Calculations on a film of NbRu (101) on cubic ZrO2 (111) with r²SCAN+rVV10 with HSE06 band edges (remark: this method failed a lab check: a barrier's change between two metals on one substrate) yield an n-SBH of 0.763 eV and a p-SBH of 4.23 eV.
Calculations on cubic ZrO2 (111) covered by ilmenite-type CaSnO3 (01-12) with r²SCAN+rVV10 with HSE06 band edges yield a valence band lineup (film measured from the substrate) of -0.552 eV and a conduction band lineup (film measured from the substrate) of -0.744 eV.
Calculations on the PtAs2 (100)/cubic GeTe (100) interface with r²SCAN+rVV10 yield an interface separation energy of 1.49 J/m2, a minimum interfacial distance of 2.55 Å and an interface dipole (ID) of 0.542 eV.
Calculations on ferroelectric orthorhombic HfO2 (110) covered by Se (10-10) with r²SCAN+rVV10 with HSE06 band edges yield a valence band lineup (film measured from the substrate) of 2.09 eV and a conduction band lineup (film measured from the substrate) of -2.38 eV.
With r²SCAN+rVV10 with HSE06 band edges, we obtain for Fm-3m BaF2(111) on P-1 HfZrO4(001) [baddeleyite (001)] a valence band lineup (film measured from the substrate) of -3.11 eV and a conduction band lineup (film measured from the substrate) of 0.352 eV.
Calculations on the Sn (100)/Li (110) interface, fit 2 with r²SCAN+rVV10 yield an interface separation energy of 1.46 J/m2, a minimum interfacial distance of 2.79 Å and a work function difference (film minus the substrate) of 0.818 eV.
Calculations on the hexagonal MoTe2 (0001)/YNiBi (110) interface with r²SCAN+rVV10 yield an interface separation energy of 0.763 J/m2, a minimum interfacial distance of 2.48 Å and an interface dipole (ID) of 0.692 eV.
Calculations on the Cr3Si (100)/bcc W (100) interface, fit 4 with r²SCAN+rVV10 yield an interface separation energy of 5.64 J/m2, a minimum interfacial distance of 2.35 Å and a work function difference (film minus the substrate) of -0.322 eV.
With r²SCAN+rVV10, we obtain for Fm-3m Ag(111) on P-43m Cu3TaS4(110) (remark: this method failed a lab check: work of separation) an interface separation energy of 0.930 J/m2.
Calculations on the CsPbCl3 (100)/SrTiN2 (001) interface with r²SCAN+rVV10 yield an interface separation energy of 0.872 J/m2, a minimum interfacial distance of 2.59 Å and an interface dipole (ID) of 1.95 eV.
Calculations on the HfH2 (101)/ZnGeP2 (100) interface with r²SCAN+rVV10 yield a minimum interfacial distance of 2.02 Å and an interface dipole (ID) of -0.516 eV.
With r²SCAN+rVV10, we obtain for the TaN (10-11) [P-62m]/Bi4Si3O12 (100) interface (remark: this method failed a lab check: work of separation) an interface separation energy of 2.09 J/m2.